DFT results

Calculations on PuRu2SiC (Cmcm) with r²SCAN yield a resistivity times mean free path along worst axis of 25.4 ×10⁻¹⁶ Ω m².

Calculations on monoclinic MnCuTe4 (P2_1/c) with r2SCAN+rVV10 yield a quadrupole coupling size (Mn) of 7.13 MHz and a highest NQR line (Mn) of 1.91 MHz.

With r²SCAN, we obtain for LaSc5Ir4 (P4/mmm) a states at the Fermi level of 0.33 per eV per atom.

Calculations on Ti2Pt2GaBi (I-42d) with r²SCAN yield a gap slope with pressure of 6.9 meV/GPa, a computed gap slope with log volume of -0.97 eV, a computed least direct gap slope with log volume of -0.97 eV and a hydrostatic bulk modulus of 139 GPa.

Calculations on hexagonal In3PdCa2 (P6_3/mmc) with r²SCAN yield a bulk modulus of 60 GPa.

Calculations on the 119Sn Mössbauer spectrum of Ca2SnO4 (Cmce) with r²SCAN yield an isomer shift against CaSnO3 or SnO2 (Sn) of 0.09 mm/s, a quadrupole splitting (Sn) of 0.66 mm/s, a field gradient Vzz (Sn) of -7.71 ×10²¹ V/m² and a field gradient's asymmetry (Sn) of 0.48.

With r²SCAN, we obtain for tetragonal GaCuRh2 (P4/mmm) (remark: metallic, and in good metals electrons carry most of the heat) a bulk over shear modulus of 2.86, a longitudinal sound speed of 5.41 km/s, a transverse sound speed of 2.64 km/s, a mean sound speed of 2.97 km/s, a Debye temperature of 375 K and a minimum lattice thermal conductivity of 1.1 W/(m K).

Calculations on cubic AlRuCoNb (F-43m) with r²SCAN yield a net magnetic moment of 0.00 μB per atom.